Simulation summary

According to r2SCAN+rVV10, Ca<sub>4</sub>MgAl<sub>2</sub>Si<sub>3</sub>O<sub>14</sub> (space group P1) has a shear modulus of 48 GPa and a Young's modulus of 125 GPa.